A neutral Ir-on-Mn antisite in TiMnIrSn (F-43m) (32-atom cell) was studied in PBEsol (remark: doubtful: the moment doesn't fit the electron count, so bands are partly filled on this k-mesh), where its total magnetization of the cell equals 1.205 Bohr magnetons and its largest single-site spin moment (m_max) equals 1.433 Bohr magnetons. the (100) KHI2 surface (I4/mcm) (3.9 Å slab) was studied in r2SCAN, where its ionisation energy equals 6.6 eV. An Au-on-Ag substitution in Ag3Te (Pm-3m) (1-in-24 replacement) was studied in HSE06, where its electronic DOS in a window of about ±0.4 eV centered on the Fermi energy equals 0.190 states/eV per atom. Within PBEsol, hexagonal La2O3 (P-3m1) is found to have a bulk modulus K of 124 GPa. As measured, it has a bulk modulus of 113 GPa (A-type hexagonal). the (101) Sr3Au2Sn surface (P4/mmm) (14.4 Å slab) was studied in r2SCAN+SOC (remark: doubtful: it includes the strain energy of another functional's geometry), where its γ_surf equals 0.8 J/m^2. Within PBEsol, ScPdIn2 (Cmcm) is found to have a formation energy from the elements of -0.6 eV/atom. Within PBEsol, the (010) Co7Ga3 surface (C2/m) (4.0 Å slab) is found to have a magnetization M of 0.9 μB/atom. Within HSE06, an Ag-on-Zn substitution in Pt2ZnGa2 (P-3m1) (1-in-6 replacement) is found to have an energy of substitution of 1.3 eV. Within HISS, a (110) film of Pt3Pd2 (about 8 Å thick ({100} on the underlying cubic axes), with Cu for the outermost Pd) is found to have an electron work function of 5.3 eV. Within r2SCAN, a neutral Al-on-Ta antisite in TaAl7 (Fm-3m) (64-atom cell) is found to have an electronic DOS in a window of about ±0.4 eV centered on the Fermi energy of 0.527 states/eV per atom. The neutral O interstitial in ScPtIn2 (C2/m) (32-atom host supercell) was studied in TASK, where its electronic DOS in a window of about ±0.4 eV centered on the Fermi energy equals 0.387 states/eV per atom. Within r2SCAN, a Pb-on-In substitution (6-fold site) in Pd2In3 (P-3m1) (1-in-18 replacement) is found to have an energy of substitution of 0.9 eV.